First-principles data

formula & system & theory & remark & result \\
\hline
dissociation of adsorbed Ir(C2H4)2(acac) into adsorbed Ir(C2H4)2 and adsorbed acetylacetonate on the (111) surface of Ir & acac: acetylacetonate & harmonic transition-state theory on optB88-vdW//rev-vdW-DF2 & the same calculation in rev-vdW-DF2 missed its lab check on barriers; it probably has a faster way to split; DFT didn't follow the whole path & log10 kf(200 °C) in s⁻¹ 8.7; log10 kf(300 °C) in s⁻¹ 9.5; log10 kf(400 °C) in s⁻¹ 10.1; log10 of the reverse reaction rate per site in s⁻¹ at unit coverages and 300 °C 4.2; common logarithm of the reaction probability per molecule striking the surface from the gas at 300 °C 0.0 \\
clean W(110) surface & full inhibitor layer of methanethiol (bound by MeSH → CH3S* + ½ H2), 1.48 nm² supercell, coverage of 8.1 molecules/nm² & RPBE//r2SCAN+rVV10 & r2SCAN+rVV10 missed its lab check on layers' densities and losses; its electronic state is in doubt & average energy change of the reaction per molecule -0.90 eV; re-adsorption reaction energy of the least strongly bound molecule 0.55 eV \\
the gas-phase oxidative addition RhCl(CO)2 + H2O → RhH(OH)Cl(CO)2 & - & r2SCAN-D4//ωB97X-D3(BJ) & the same calculation in ωB97M-V missed its lab check on activation energies & enthalpy barrier at 298 K with respect to the free reactants on the singlet potential energy surface 41.4 kJ mol⁻¹ \\
aqueous binding of C6H4O2²⁻ to [Pb(H2O)6]²⁺ yielding [Pb(C6H4O2)(H2O)2] + 4 H2O & ligand, in any protonation state: catecholate & r2SCAN-D4/SMD//B3LYP-D4 with no outer waters & the same calculation in ωB97M-V/SMD missed its lab check; the method's mean absolute error on like measurements is 8.8 log units & log10 of the complex formation constant at 25 °C 29.6 \\
OH-terminated α-cristobalite SiO2(101) with 4.9 single Si-OH groups per nm² & band of the antisymmetric deformation of CH3 bonded to N (the lower in wavenumber of 2 such; one mode per cell) at the reacting site after the step O-Hf(C5H5)(NMe2)2* → O-HfH(C5H5)(NMe2)* + MeN=CH2 (earlier: HfCp(NMe2)3 binds at O-H and loses NMe2 as HNMe2), cell area 1.6 nm² & DFT (PBEsol) & such values missed their lab check in r2SCAN+rVV10; the product may have lower forms & ν̃_harm 1359 1/cm \\
Pca2₁ HfO2 with Zr on 25% of cation sites, the dopants filling neighbouring cation planes one after another along b & zero external stress, Hf24Zr8O64 periodic cell, one domain, index 1 for the long axis and 3 for the polar axis, pointing along P relative to fluorite & DFT (PBEsol) & not checked against measurements & d33 -2.2 pm/V; d31 -2.5 pm/V; d32 -2.1 pm/V; d15 -2.6 pm/V; d24 7.9 pm/V; effective piezoelectric coefficient d33,f of a clamped film along c -3.64 pm/V \\
cyclo[CH2CH2CHCHCH] on Si-terminated PtSi(011) (axes b < a < c) & - & optB88-vdW//rev-vdW-DF2 & the same calculation in rev-vdW-DF2 missed its lab check & ΔE_form (ref. CH4(g) and H2(g)) 3.59 eV \\
gaseous SiHBr2I & name: dibromoiodosilane & CCSD(T)//ωB97X-D3(BJ) & - & ionisation energy (vertical) 9.99 eV; IP_ad 9.73 eV \\
pristine TiN(100) & N atom (in C2H6N; bonded to 2 C, and to Ti of the surface) of the adsorbed product of the step HfCp(NMe2)3 → Hf(C5H5)(NMe2)2* + NMe2*, θ = 0.86 nm⁻² & RPBE ΔSCF on r2SCAN+rVV10 geometries & not checked against measurements; the program warned about the relaxation's electronic state; the product may have lower forms; the hole is probably overscreened in this small cell & shift in nitrogen 1s binding energy from that of nitrogen bonded to 2 C and Hf in cyclopentadienyltris(dimethylamido)hafnium vapour, on adding the work function of the surface without the adsorbate -2.36 eV \\
pair of neutral Al and Br atoms in vacuum & lowest electronic state found, relative to the separated-atom limit & scalar-relativistic LDA & not checked against measurements & E_int at R = 1.1 Å 54.93 eV; E_int at R = 1.2 Å 36.23 eV; E_int at R = 1.3 Å 22.87 eV; E_int at R = 1.4 Å 13.42 eV; E_int at R = 1.5 Å 6.860 eV; E_int at R = 1.6 Å 2.393 eV \\
TaF2(a) → TaF(a) + F(a) on the Al-terminated (110) face of Al3Ta & - & r2SCAN+rVV10//rev-vdW-DF2 & this method puts whole depositions too far uphill & ΔrE for separately adsorbed species 0.25 eV \\
the gas-phase ion-pair formation e⁻ + SiEt3Cl → SiEt3⁺ + Cl⁻ + e⁻ & - & B2GP-PLYP-D3(BJ)//ωB97X-D3(BJ) & not checked against measurements & thermochemical threshold Eth(0 K) 7.47 eV \\
gas-phase dissociation SiH3Me → SiH3 + CH3 & - & ωB97M-V//ωB97X-D3(BJ) & not checked against measurements & bond dissociation energy at 0 K 3.82 eV \\
4H-carborundum & boron-on-silicon substitution adjacent to a hydrogen interstitial defect (B_Si–H_i), energetically preferred configuration in each charge state & DD-r2SCAN & not checked against measurements & relaxation volume for q = -1, EF at the VBM -0.4 Å^3; charge-state -1 relaxation volume, Fermi level pinned to the conduction band edge -0.8 Å^3; rate of change of the formation energy with equibiaxial tensile strain in (001), charge -1, Fermi level at the top of the valence band 207 meV/%; slope of defect formation energy vs. tensile strain, uniaxial stress along [100], charge -1, Fermi level at the valence band edge 82 meV/% \\
amorphous indium gallium zinc oxide with an atomic ratio of In:Ga:Zn = 4:2:3 & Ga atom (bonded to 4 O; 3.48 Å from the defect) at an O vacancy holding two H (charge 0; as two H on metals; the missing O was bonded to 3 In; nearest metals In at 2.0 Å, In at 2.2 Å, In at 2.3 Å, Ga at 3.0 Å and Zn at 3.1 Å) & HSE06 on r2SCAN geometries & such values missed their lab check; a learned potential made the glass & NQCC C_Q for Ga-71 20.7 MHz \\
N-doped amorphous In-Ga-O (one N_O, In:Ga = 1:2) & q = 0, N bound to Ga (1.91 Å), Ga (1.93 Å) and Ga (2.02 Å) & r2SCAN meta-GGA & a learned potential made the glass & net Bader charge of that nitrogen atom -1.18 e \\